Relaxed structures from a DFT study of rock-salt MgO with 2 Be for Mg in 16 formula units; one quasi-random cell, (001) film clamped to the lattice of TiN

They can include metastable forms, forms that only their symmetry keeps from distorting, and reference structures, such as a clean host or a free molecule. Many lattices were held, and may come from another functional. Learned potentials proposed many of the starting structures, and made any amorphous part.

A crystal, started in the rock salt structure (2 Be, 14 Mg and 16 O atoms), loosely relaxed in PBEsol while clamped as a (001) film:
32
Lattice="4.2502 4.1719 4.1576 4.1718 4.221 -4.1946 -4.2551 4.2259 -4.1995" pbc="T T T"
Mg -0.148 6.366 -6.316
O 2.037 6.479 -6.275
Be 2.383 8.048 -5.958
O 2.051 8.371 -4.39
Mg 2.051 10.494 -4.322
O -2.128 4.333 -4.221
Mg 4.189 4.25 -4.163
O -0.225 6.25 -4.171
Mg 2.043 6.263 -4.182
O 4.088 6.298 -4.216
Be -1.821 5.848 -3.769
O -2.112 6.312 -2.259
Mg 4.208 6.24 -2.179
Mg 2.081 8.45 -2.157
O 4.182 8.414 -2.155
Mg 2.064 4.146 -2.079
O -0.178 4.154 -2.086
O 4.089 4.186 -2.119
Mg -0.021 6.321 -2.087
O 2.029 6.335 -2.146
Mg 4.13 4.187 -0.083
O -0.014 6.318 -0.06
O 4.2 6.293 -0.08
Mg 4.209 8.327 -0.079
O 6.26 8.392 -0.092
Mg 0.076 4.139 0.005
O 2.079 4.329 -0.03
Mg 2.093 6.359 -0.037
O 6.308 6.26 1.905
Mg 2.12 4.179 1.996
O 4.225 4.18 2.031
Mg 4.306 6.223 2.081

A crystal, started in the rock salt structure (2 Be, 14 Mg and 16 O atoms), relaxed in PBEsol while clamped as a (001) film:
32
Lattice="4.2135 4.1749 4.1567 4.2085 4.218 -4.1937 -4.2185 4.2229 -4.1987" pbc="T T T"
O 0.211 8.358 -6.254
O 2.12 6.457 -6.242
Be 1.819 8.036 -5.938
O 2.122 8.347 -4.362
Mg 2.2 10.471 -4.296
Mg -4.089 4.238 -4.193
O -1.988 4.307 -4.182
Mg 2.209 6.249 -4.157
Mg -0.007 8.397 -4.159
O -0.091 6.232 -4.141
Be -1.676 5.816 -3.728
O 2.207 10.463 -2.269
O -1.989 6.285 -2.226
Mg 4.338 6.283 -2.15
O 0.187 4.174 -2.093
Mg 0.127 6.241 -2.058
O 2.208 6.322 -2.117
O 0.097 8.401 -2.122
Mg 2.197 8.43 -2.123
O 4.309 8.38 -2.137
Mg 4.205 10.426 -2.132
Mg 0.163 2.124 -2.044
Mg 2.215 4.125 -2.047
Mg 0.162 4.124 -0.053
O 6.423 8.375 -0.067
O 0.028 2.061 0.008
O 2.213 4.316 0.002
O 0.092 6.298 -0.033
Mg 2.204 6.345 -0.004
O 4.307 6.28 -0.047
Mg 4.339 8.313 0.008
Mg 2.203 4.159 2.027
